First-principles data

1. clean Si(001)-2×1 whose outermost atomic layer is As, neutral P atom on Si's site, A = 2.36 nm² per surface cell: HSE06-D3(BJ)//r²SCAN+rVV10 (remark: r2SCAN+rVV10 missed its lab check; its electronic state is in doubt) segregation energy from layer 9 to layer 2, negative if favorable 0.32 eV, E$_{seg}$, 9th → 3rd layer, between dimer rows (negative if favorable) 0.30 eV, E(layer 3, under a dimer row) − E(layer 9) -0.33 eV, layer-9-to-layer-4 segregation energy, inter-row position, negative values favour segregation 0.19 eV, segregation energy from layer 9 to layer 4 (beneath a dimer row), negative if favorable -0.22 eV, segregation energy from layer 9 to layer 6, negative if favorable -0.01 eV
2. clean Si(001)-2×1, with its top layer of Sb, neutral P atom on Si's site, 2.36 nm² cell: HSE06-D3(BJ)//r²SCAN+rVV10 (remark: r2SCAN+rVV10 missed its lab check; its electronic state is in doubt) segregation energy from layer 9 to layer 2, negative if favorable 0.06 eV, E$_{seg}$, 9th → 3rd layer, between dimer rows (negative if favorable) 0.21 eV, layer-9-to-layer-4 segregation energy, inter-row position, negative values favour segregation 0.16 eV, segregation energy from layer 9 to layer 4 (beneath a dimer row), negative if favorable -0.10 eV, segregation energy from layer 9 to layer 6, negative if favorable -0.01 eV
3. clean Ge(001) 2×1, neutral B atom on Ge's site, A = 1.28 nm² per surface cell: HSE06-D3(BJ)//r²SCAN+rVV10 (remark: r2SCAN+rVV10 missed its lab check; includes a rearrangement of the surface) segregation energy from layer 9 to layer 2, negative if favorable -0.02 eV
4. clean Si(001)-2×1, with its top layer of Ge, neutral C atom on Si's site, 2.36 nm² cell: RPBE//r²SCAN+rVV10 (remark: r2SCAN+rVV10 missed its lab check) segregation energy from layer 9 to layer 2, negative if favorable -0.16 eV, E$_{seg}$, 9th → 3rd layer, between dimer rows (negative if favorable) 0.13 eV, E(layer 3, under a dimer row) − E(layer 9) -0.60 eV, layer-9-to-layer-4 segregation energy, inter-row position, negative values favour segregation 0.11 eV, segregation energy from layer 9 to layer 4 (beneath a dimer row), negative if favorable -0.51 eV, segregation energy from layer 9 to layer 6, negative if favorable -0.06 eV